{"compound": "As2KNpO8", "space_group": "C2/m", "method": "r²SCAN+U", "nearest neighbours (As–O) [Å]": 1.62, "nearest neighbours (Np–O) [Å]": 2.06, "nearest neighbours (K–O) [Å]": 2.81}
{"compound": "TiZr5", "space_group": "P-62m", "method": "r2SCAN meta-GGA", "mean Bader basin volume (Zr) [Å³]": 23.4, "mean Bader basin volume (Ti) [Å³]": 17.6}
{"compound": "Br5Ca3Cl", "space_group": "Cmmm", "method": "HSE06 hybrid DFT", "calculated least direct gap [eV]": 5.82, "calculated band gap with spin-orbit coupling [eV]": 5.80}
{"compound": "Rb2S4Zr", "space_group": "Pbca", "method": "r²SCAN+rVV10 shifted to the HSE06 gap", "onset of direct absorption at 1 per μm [eV]": 2.85, "calculated onset above band gap [eV]": 0.01, "onset of direct absorption at 10 per μm [eV]": 2.91, "direct absorption at 589 nm [per μm]": 0.00, "efficiency of an ideal solar cell 0.5 μm thick by direct absorption [%]": 6.4}
{"compound": "MoRh5V4", "space_group": "P4/mmm", "method": "r2SCAN meta-GGA", "mean Bader basin volume (V) [Å³]": 9.8, "mean Bader basin volume (Mo) [Å³]": 13.6, "mean Bader basin volume (Rh) [Å³]": 16.9}
{"compound": "Ir4PtGa5", "space_group": "P4/mmm", "method": "r2SCAN meta-GGA", "resistivity times mean free path along worst axis [×10⁻¹⁶ Ω m²]": 16.5}
{"compound": "Sr3Ir7Ga2", "space_group": "R-3m", "method": "r2SCAN meta-GGA", "states at the Fermi level [per eV per atom]": 0.40}
{"compound": "CrPaO5", "space_group": "C2", "method": "r2SCAN meta-GGA", "electrons per atom (filled shells, Cr 3d)": 3.9, "band centre from the valence band top (filled shells, Cr 3d) [eV]": -3.79, "electrons per atom (filled shells, Pa 6d)": 1.5, "band centre from the valence band top (filled shells, Pa 6d) [eV]": -3.79, "electrons per atom (filled shells, Pa 5f)": 1.4, "band centre from the valence band top (filled shells, Pa 5f) [eV]": -2.45}
{"compound": "Ca2HfP4Ta", "space_group": "P2/m", "method": "r2SCAN meta-GGA", "elastic constant (C44) [GPa]": 80.8, "elastic constant (C55) [GPa]": 80.9, "elastic constant (C66) [GPa]": 68.9, "elastic constant (C15) [GPa]": -26.7, "elastic constant (C25) [GPa]": 27.0, "elastic constant (C35) [GPa]": 0.0}
{"compound": "Ag3Al3Mg", "space_group": "R-3", "method": "r2SCAN meta-GGA", "interband ε2 (0.5 eV)": 41, "interband ε2 (0.75 eV)": 15, "interband ε2 (1 eV)": 15, "interband ε2 (1.25 eV)": 11, "interband ε2 (1.5 eV)": 10, "interband ε2 (2 eV)": 16}
{"compound": "C5H8LiNO4", "space_group": "P1", "method": "r²SCAN+rVV10", "mean Bader basin volume (Li) [Å³]": 3.0, "mean Bader basin volume (C) [Å³]": 6.5, "mean Bader basin volume (O) [Å³]": 16.8, "mean Bader basin volume (N) [Å³]": 12.5, "mean Bader basin volume (H) [Å³]": 4.6}
{"compound": "CGaNbTa", "space_group": "P-3m1", "method": "r2SCAN meta-GGA", "shear modulus [GPa]": 117, "Young's modulus [GPa]": 294, "Poisson ratio": 0.25, "density [g/cm³]": 10.3, "hydrostatic bulk modulus [GPa]": 200, "universal anisotropy index": 0.30}
{"compound": "Ca2Ga2Ni", "space_group": "C2/m", "method": "r2SCAN meta-GGA", "elastic constant (C44) [GPa]": 30.4, "elastic constant (C55) [GPa]": 29.9, "elastic constant (C66) [GPa]": 23.1, "elastic constant (C15) [GPa]": -1.5, "elastic constant (C25) [GPa]": 10.9, "elastic constant (C35) [GPa]": -8.3}
{"compound": "CrO7V2", "space_group": "Pa-3", "method": "r²SCAN+U", "mean Bader basin volume (Cr) [Å³]": 6.6, "mean Bader basin volume (V) [Å³]": 7.8, "mean Bader basin volume (O) [Å³]": 17.4}
{"compound": "N2Sc3Sn2Zr", "space_group": "P3m1", "method": "r2SCAN meta-GGA", "absorption of a small sphere in water (400 to 700 nm) [μm²/μm³]": 16, "absorption of a small sphere in water (700 to 1350 nm) [μm²/μm³]": 6.2}
{"compound": "Cs3Sc2Te6Th", "space_group": "C2/m", "method": "r²SCAN+rVV10", "volume [Å³ per atom]": 37.0}
{"compound": "Mn2Pt9Ru", "space_group": "P4/mmm", "method": "r2SCAN meta-GGA", "net magnetic moment [μB per atom]": 1.14}
{"compound": "GaNbRu", "space_group": "P-62m", "method": "r2SCAN meta-GGA", "interband ε2 (0.5 eV)": 24, "interband ε2 (0.75 eV)": 19, "interband ε2 (1 eV)": 17, "interband ε2 (1.25 eV)": 22, "interband ε2 (1.5 eV)": 32, "interband ε2 (2 eV)": 39}
{"compound": "Au2CoF8", "space_group": "P21/c", "method": "r²SCAN+U", "formation energy [eV per atom]": -1.53}
{"compound": "AlGa3Sc5", "space_group": "P63/mcm", "method": "r2SCAN meta-GGA", "mean Bader charge (Sc) [e]": 1.35, "mean Bader charge (Ga) [e]": -1.98, "mean Bader charge (Al) [e]": -0.81}
{"compound": "NiWO4", "space_group": "C2/m", "method": "r²SCAN+U", "hole mass (at 2° from c) [m_e]": 2.7, "hole mass (along b) [m_e]": 6.0, "hole mass (at 2° from the normal to the bc plane) [m_e]": 8.2}
{"compound": "Al2Ba3Mg7", "space_group": "R-3m", "method": "r2SCAN meta-GGA", "interband ε2 (3 eV)": 9.0, "interband ε2 (5 eV)": 2.0}
{"compound": "O4PdTe", "space_group": "P21/c", "method": "r2SCAN meta-GGA", "mean Bader basin volume (Pd) [Å³]": 14.1, "mean Bader basin volume (Te) [Å³]": 9.2, "mean Bader basin volume (O) [Å³]": 12.3}
{"compound": "W7Mo5", "space_group": "Cmmm", "method": "r2SCAN meta-GGA", "formation energy [eV per atom]": 0.00}